First-principles data

wurtzite AlN with In on 41.7% of the cation sites, stress-free, one quasi-random Al28In20N48 cell, single domain by GGA-PBEsol (remark: not checked against measurements) => elastic constant C$_{11}$ 291 GPa, elastic constant C$_{12}$ 121 GPa, elastic constant C$_{13}$ 100 GPa, elastic constant C$_{33}$ 303 GPa, elastic constant C$_{44}$ 76 GPa
polar o-Hf$_{0.5}$Zr$_{0.5}$O$_{2}$ with 6.25% of the cations replaced by Sc and 1.56% of the O sites left vacant as compensation, lattice-matched to the polar phase's (001) plane under +3% biaxial strain, own minimum-energy orientation, cation disorder from a single Hf$_{15}$Zr$_{15}$Sc$_{2}$O$_{63}$ SQS by HSE06 on r²SCAN+rVV10 geometries (remark: not checked against measurements) => highest occupied energy level vs. that of the ferroelectric Pca2_1 film, aligned on the anions -0.01 eV, E$_{CBM}$ − E$_{CBM}$(polar Pca21 film), aligned at the anions 0.06 eV
amorphous SiO$_{2}$ with an OH coverage of 4.1 nm⁻², etch step (*O)2Si(OH)2 + H2O(g) → (*O)Si(OH)3 + *OH (H2O breaking the Si-O back bond, with a neighbouring group of the surface as the proton's relay), initial first coordination shell of one Si: four O neighbors at 1.60, 1.63, 1.64, 1.64 Å, in-plane cell area 1.45 nm² by HSE06-D3(BJ)//r²SCAN+rVV10 (remark: r2SCAN+rVV10 missed its lab check on barriers; a higher saddle may lie on the way; one patch of a glass that a learned potential made; one site of one small amorphous model; the surface is metastable, as it has a lower form) => energy barrier from the adsorbed state 2.36 eV, ΔE$_{TS}$ (relative to the separated reactants) 1.71 eV, reverse barrier 1.85 eV
Mg-doped rocksalt Al$_{0.67}$Sc$_{0.33}$N with 18.8% cation substitution and charge-compensating vacancies on 6.25% of the nitrogen sites, cell and ions relaxed to zero stress, single Al$_{23}$Sc$_{16}$Mg$_{9}$N$_{45}$ SQS cell by r²SCAN+rVV10 => ECN(Al) 5.2, average first-shell bond length of Al 2.031 Å, ECN(Sc) 5.5, average first-shell bond length of Sc 2.173 Å, ECN(Mg) 5.2, average first-shell bond length of Mg 2.174 Å
orthorhombic Hf$_{0.5}$Zr$_{0.5}$O$_{2}$ sandwiched between two TiN(111) electrodes with 5.6 extra O/nm², C on O's site (1.4 Å outside the electrode's outer plane that the polarization points towards; nearest its centre are C at 0.0 Å, Ti at 2.1 Å and Hf at 2.1 Å) in a stack by PBEsol on r²SCAN geometries (remark: atoms' shifts narrowly missed their lab check; one small model of the interface; the oxide has a head-to-head domain wall) => initial-state Ti 2p BE with the defect minus that without it, for one atom 2.1 Å from the defect center -0.28 eV, initial-state Hf 4f BE with the defect minus that without it, for one atom 2.1 Å from the defect center -0.76 eV, initial-state ΔBE(Ti 2p) due to the defect (avg. of 2 atoms, 2.2 Å from defect center) -0.03 eV, initial-state Hf 4f BE with the defect minus that without it, for one atom 2.2 Å from the defect center -0.53 eV, initial-state ΔBE(O 1s) due to the defect (single atom, lower ΔBE of 2 site types 2.9 Å from defect center) -0.20 eV, defect-induced O 1s XPS binding energy shift in the initial-state approximation for the one atom of the higher-valued of 2 types located 2.9 Å from the center of the defect -0.13 eV
subsurface O interstitial at the Si-terminated C54 TiSi$_{2}$(111) surface, axes a < b < c, the most weakly bound atom of an adsorbed layer of 4.4 O atoms/nm² (3 per cell), with the others left on the surface, most stable site 2.15 to 4.3 Å deep by r²SCAN+rVV10 on rescaled rev-vdW-DF2 geometries (remark: the same calculation in rev-vdW-DF2 missed its lab check on pure metals; the clean surface is partly reconstructed) => ΔE relative to on-surface O 2.28 eV
Mo (Im-3m), free-standing 0.67 nm thick (110) film, 3 atomic layers, with 7.1 H atoms/nm² adsorbed in an ordered layer on the top face by RPBE on rescaled r²SCAN geometries => DOS(E$_{F}$) normalised by the number of atoms in the conductor 1.03 states/(eV atom)
an extra La atom in organosilicate glass (SiCOH) with one methyl group to three Si, charge +1, mean over cells by r²SCAN (remark: the glass is a bond-switching model) => Bader charge of La in the initial state of the migration 2.18 e, initial-state total magnetic moment for migration 0 μB, distance between La and the closest neighboring atom in the initial configuration for migration 2.12 Å, E$_{strain}$ of the glass (initial state of migration) 8.40 eV